We ran r2SCAN on Mn4FeGa (C2/m) and found that its total magnetic moment per atom is 0.00 Bohr magnetons per atom. When ZnNiF4 (P-1) is calculated with r2SCAN+U, the cell volume per atom is 11.2 Å3/atom. When Y5Au2Te2 (Cmce) is calculated with r2SCAN+rVV10, the Drude plasma frequency is 1.33 eV, the v_F,rms is 1.66 ×10⁵ m/s, the ρλ is 51.4 ×10⁻¹⁶ Ω m², the minimum unscreened plasma frequency is 0.97 eV, the maximum Drude plasma frequency is 1.56 eV and the ρλ product along the best axis is 38.3 ×10⁻¹⁶ Ω m². When MnAu2Zn8 (Immm) is calculated with r2SCAN, the PDOS(E_F) of manganese 3d orbitals per eV per atom of Mn is 0.70, the PDOS(E_F) of gold 5d orbitals per eV per atom of Au is 0.047 and the PDOS(E_F) of zinc 3d orbitals per eV per atom of Zn is 0.006. When Bi3Mg2Nb3O14 (R-3m) is calculated with r2SCAN, the Pugh's ductility index (B/G) is 1.93, the longitudinal acoustic velocity is 6.23 km s⁻¹, the shear-wave speed c_s is 3.45 km s⁻¹, the average sound speed v_avg is 3.84 km s⁻¹, the Debye temperature T_D is 489 K and the κ_min is 1.3 W/m·K. When Sr8ZnIn2 (C2/m) is calculated with r2SCAN, the cell volume per atom is 40.7 Å3/atom. We ran r2SCAN+rVV10 on Bi6CdS8I4 (P-1) and found that its energy above hull (E_hull) is 13 meV/atom, its E_coh is 2.98 eV per atom, its D_calc is 6.10 g cm⁻³ and its ΔE_f with SOC is -0.408 eV per atom. When Nd4PdO7 (P-1) is calculated with r2SCAN, the electron effective mass along [001] is 0.50 mₑ and the m_e* (4° from [1−10]) is 2.8 mₑ. We ran r2SCAN+U on Sr2CrSbO6 (C2/m) and found that its CB effective mass m_e* at 9° from the a* direction is 0.68 mₑ, its electron effective mass m_e* along the b direction is 0.74 mₑ and its electron mass 9° off the c-axis is 0.76 mₑ. We ran r2SCAN+rVV10 on Rb2LiCmBr6 (Fm-3m) and found that its Li–Br nearest-neighbor distance is 2.67 Å, its Cm–Br nearest-neighbor distance is 2.82 Å and its Rb–Br nearest-neighbor distance is 3.88 Å. When MgTi2O2(PO4)2 (P21/c) is calculated with r2SCAN, the electron effective mass is 5.80 mₑ. When BaBe2MnCl8 (R-3) is calculated with r2SCAN+U, the in-plane (ab) electron effective mass is 7.3 mₑ and the electron effective mass along [001] is 8.6 mₑ.